Calculated properties

Q: What does vdW-DF3-opt2 give for tetragonal Na₄Li₂GeSbS₂ (#132)?
A: The computed band gap is 0.00 eV.

Q: What does r²SCAN give for tetragonal barium perrhenate (BaRe₂O₈) (#82)?
A: The volume is 18.4 Å³ per atom.

Q: What does r²SCAN give for tetragonal barium trisulfide (BaS₃) (#113) (element: Ba)?
A: The lowest phonon frequency ω_min across Γ (acoustic modes excluded) and the cell-doubling q-points from r2SCAN is 38 cm^-1.

Q: What does HSE give for tetragonal LiAl₃Sb₂Te₂ (#115)?
A: The computed Eg^dir is 2.04 eV and the computed fundamental gap including spin–orbit effects is 1.78 eV.

Task: estimate the r²SCAN result for the (10-10) surface of Mn3Ni2Zn (P-3m1).
Answer: work function φ 3.89 eV

Q: What does rev-vdW-DF2 give for HfS (P63/mmc)?
A: The enthalpy of formation is -1.49 eV atom⁻¹.

Task: estimate the GGA-PBEsol result for a (0001)-oriented trigonal Hf₂O surface (#164).
Answer: work function φ 4.16 eV

Task: estimate the r²SCAN result for cubic In₂SnS₄ (#227).
Answer: net magnetization 0.00 μB/atom